Computed values

Cu2Y2GeSi (P-6m2) by DFT-r2SCAN -> zz component of the Si electric-field-gradient tensor in its principal axis system 0.09 ×10²¹ V/m², (V_xx − V_yy)/V_zz at the Si site 0.00
KTlGa2Cl8 (R-3) by r2SCAN+rVV10 -> zz component of the Ga electric-field-gradient tensor in its principal axis system -0.85 ×10²¹ V/m², (V_xx − V_yy)/V_zz at the Ga site 0.00, magnitude of the Ga quadrupole coupling constant 3.52 MHz, highest-frequency Ga NQR line 1.76 MHz
H2TeO4 (Pc) by r2SCAN+rVV10 -> zz component of the Te electric-field-gradient tensor in its principal axis system -10.7 ×10²¹ V/m², (V_xx − V_yy)/V_zz at the Te site 0.21
calcium nickel indium silicide (Ca3NiIn3Si2) (P-62m) by DFT-r2SCAN -> zz component of the Si electric-field-gradient tensor in its principal axis system -5.50 ×10²¹ V/m², (V_xx − V_yy)/V_zz at the Si site 0.00
Cs2BO3H (Pnma) by DFT-r2SCAN -> zz component of the H electric-field-gradient tensor in its principal axis system 2.89 ×10²¹ V/m², (V_xx − V_yy)/V_zz at the H site 0.04, magnitude of the H quadrupole coupling constant 0.200 MHz, highest-frequency H NQR line 0.152 MHz, zz component of the B electric-field-gradient tensor in its principal axis system 2.45 ×10²¹ V/m², (V_xx − V_yy)/V_zz at the B site 0.75
Mg-Ag-Ga compound Mg2AgGa (P4/mmm) by DFT-r2SCAN -> zz component of the Ga electric-field-gradient tensor in its principal axis system 0.87 ×10²¹ V/m², (V_xx − V_yy)/V_zz at the Ga site 0.00, magnitude of the Ga quadrupole coupling constant 3.58 MHz, highest-frequency Ga NQR line 1.79 MHz
AgB2S4O16 (P-1) by DFT-r2SCAN -> zz component of the Ag electric-field-gradient tensor in its principal axis system -14.3 ×10²¹ V/m², (V_xx − V_yy)/V_zz at the Ag site 0.28, zz component of the B electric-field-gradient tensor in its principal axis system 0.23 ×10²¹ V/m², (V_xx − V_yy)/V_zz at the B site 0.75, magnitude of the B quadrupole coupling constant 0.223 MHz, highest-frequency B NQR line 0.121 MHz
spinel ZnCr2S4 (Fd-3m) by DFT-r2SCAN -> zz component of the Zn electric-field-gradient tensor in its principal axis system 0.00 ×10²¹ V/m², zz component of the Cr electric-field-gradient tensor in its principal axis system -0.85 ×10²¹ V/m², (V_xx − V_yy)/V_zz at the Cr site 0.00, magnitude of the Cr quadrupole coupling constant 3.08 MHz, highest-frequency Cr NQR line 1.54 MHz, zz component of the S electric-field-gradient tensor in its principal axis system 3.10 ×10²¹ V/m²
Ti-Ni-Ga compound Ti2Ni2Ga (Immm) by DFT-r2SCAN -> zz component of the Ti electric-field-gradient tensor in its principal axis system -0.60 ×10²¹ V/m², (V_xx − V_yy)/V_zz at the Ti site 0.16, magnitude of the Ti quadrupole coupling constant 3.60 MHz, highest-frequency Ti NQR line 0.770 MHz, zz component of the Ni electric-field-gradient tensor in its principal axis system -4.90 ×10²¹ V/m², (V_xx − V_yy)/V_zz at the Ni site 0.95
Ca-Au-Al compound Ca12Au6Al (Im-3) by DFT-r2SCAN -> zz component of the Ca electric-field-gradient tensor in its principal axis system 1.57 ×10²¹ V/m², (V_xx − V_yy)/V_zz at the Ca site 0.83, magnitude of the Ca quadrupole coupling constant 1.55 MHz, highest-frequency Ca NQR line 0.307 MHz, zz component of the Al electric-field-gradient tensor in its principal axis system 0.00 ×10²¹ V/m²
C10H18Cl2N2O4Zn (C2/c) by r2SCAN+rVV10 -> zz component of the N electric-field-gradient tensor in its principal axis system -2.47 ×10²¹ V/m², (V_xx − V_yy)/V_zz at the N site 0.94, magnitude of the N quadrupole coupling constant 1.22 MHz, highest-frequency N NQR line 1.20 MHz, zz component of the Zn electric-field-gradient tensor in its principal axis system -1.15 ×10²¹ V/m², (V_xx − V_yy)/V_zz at the Zn site 0.64
Yb2Na2B2TeO10 (P21/c) by DFT-r2SCAN -> zz component of the Na electric-field-gradient tensor in its principal axis system -1.02 ×10²¹ V/m², (V_xx − V_yy)/V_zz at the Na site 0.30, magnitude of the Na quadrupole coupling constant 2.57 MHz, highest-frequency Na NQR line 1.31 MHz, zz component of the B electric-field-gradient tensor in its principal axis system 2.68 ×10²¹ V/m², (V_xx − V_yy)/V_zz at the B site 0.41
copper indium selenide (CuIn2Se4) (C2/m) by r2SCAN+rVV10 -> zz component of the Cu electric-field-gradient tensor in its principal axis system -2.87 ×10²¹ V/m², (V_xx − V_yy)/V_zz at the Cu site 0.14, magnitude of the Cu quadrupole coupling constant 15.3 MHz, highest-frequency Cu NQR line 7.67 MHz, zz component of the In electric-field-gradient tensor in its principal axis system -10.1 ×10²¹ V/m², (V_xx − V_yy)/V_zz at the In site 0.18
SrCa2Pd6PtB2 (R-3m) by DFT-r2SCAN -> zz component of the Sr electric-field-gradient tensor in its principal axis system 10.4 ×10²¹ V/m², (V_xx − V_yy)/V_zz at the Sr site 0.00, magnitude of the Sr quadrupole coupling constant 76.8 MHz, highest-frequency Sr NQR line 12.8 MHz, zz component of the Ca electric-field-gradient tensor in its principal axis system -0.29 ×10²¹ V/m², (V_xx − V_yy)/V_zz at the Ca site 0.00
sodium thallium gallium bromide (NaTlGaBr3) (P21/m) by r2SCAN+rVV10 -> zz component of the Ga electric-field-gradient tensor in its principal axis system 3.50 ×10²¹ V/m², (V_xx − V_yy)/V_zz at the Ga site 0.88, magnitude of the Ga quadrupole coupling constant 14.5 MHz, highest-frequency Ga NQR line 8.12 MHz
TbCuSO7H3 (Pnma) by r2SCAN+U -> zz component of the Cu electric-field-gradient tensor in its principal axis system -14.2 ×10²¹ V/m², (V_xx − V_yy)/V_zz at the Cu site 0.05, magnitude of the Cu quadrupole coupling constant 75.4 MHz, highest-frequency Cu NQR line 37.7 MHz, zz component of the S electric-field-gradient tensor in its principal axis system -0.74 ×10²¹ V/m², (V_xx − V_yy)/V_zz at the S site 0.00
Zr2Rh12P7 (P-3) by DFT-r2SCAN -> zz component of the Zr electric-field-gradient tensor in its principal axis system -1.17 ×10²¹ V/m², (V_xx − V_yy)/V_zz at the Zr site 0.00, magnitude of the Zr quadrupole coupling constant 4.98 MHz, highest-frequency Zr NQR line 1.49 MHz
tin tantalum sulfide (SnTa3S6) (P63/mcm) by DFT-r2SCAN -> zz component of the Sn electric-field-gradient tensor in its principal axis system -1.29 ×10²¹ V/m², (V_xx − V_yy)/V_zz at the Sn site 0.00, zz component of the S electric-field-gradient tensor in its principal axis system 2.80 ×10²¹ V/m², (V_xx − V_yy)/V_zz at the S site 0.51, magnitude of the S quadrupole coupling constant 4.69 MHz, highest-frequency S NQR line 2.45 MHz
barium vanadium sulfide (Ba3V2S8) (R-3m) by r2SCAN+rVV10 -> zz component of the V electric-field-gradient tensor in its principal axis system -1.77 ×10²¹ V/m², (V_xx − V_yy)/V_zz at the V site 0.00, magnitude of the V quadrupole coupling constant 2.22 MHz, highest-frequency V NQR line 0.477 MHz
Ni2NbBO6 (Pnma) by r2SCAN+U -> zz component of the Ni electric-field-gradient tensor in its principal axis system -0.87 ×10²¹ V/m², (V_xx − V_yy)/V_zz at the Ni site 0.95, magnitude of the Ni quadrupole coupling constant 3.40 MHz, highest-frequency Ni NQR line 1.94 MHz, zz component of the Nb electric-field-gradient tensor in its principal axis system 9.60 ×10²¹ V/m², (V_xx − V_yy)/V_zz at the Nb site 0.74
C21H15BrO (P-1) by r2SCAN+rVV10 -> zz component of the O electric-field-gradient tensor in its principal axis system 17.5 ×10²¹ V/m², (V_xx − V_yy)/V_zz at the O site 0.79, magnitude of the O quadrupole coupling constant 10.8 MHz, highest-frequency O NQR line 2.96 MHz, zz component of the Br electric-field-gradient tensor in its principal axis system 73.9 ×10²¹ V/m², (V_xx − V_yy)/V_zz at the Br site 0.04
double perovskite WCuSr2O6 by DFT-r2SCAN -> zz component of the Sr electric-field-gradient tensor in its principal axis system -3.25 ×10²¹ V/m², (V_xx − V_yy)/V_zz at the Sr site 0.00, magnitude of the Sr quadrupole coupling constant 24.0 MHz, highest-frequency Sr NQR line 3.99 MHz, zz component of the Cu electric-field-gradient tensor in its principal axis system -17.1 ×10²¹ V/m², (V_xx − V_yy)/V_zz at the Cu site 0.00
C16H14Ag4I5N (Pc) by r2SCAN+rVV10 -> zz component of the N electric-field-gradient tensor in its principal axis system -2.98 ×10²¹ V/m², (V_xx − V_yy)/V_zz at the N site 0.24, magnitude of the N quadrupole coupling constant 1.47 MHz, highest-frequency N NQR line 1.20 MHz
ScCr2B6 (P6/mmm) by DFT-r2SCAN -> zz component of the Sc electric-field-gradient tensor in its principal axis system 0.13 ×10²¹ V/m², (V_xx − V_yy)/V_zz at the Sc site 0.00, magnitude of the Sc quadrupole coupling constant 0.696 MHz, highest-frequency Sc NQR line 0.149 MHz, zz component of the Cr electric-field-gradient tensor in its principal axis system 1.99 ×10²¹ V/m², (V_xx − V_yy)/V_zz at the Cr site 0.00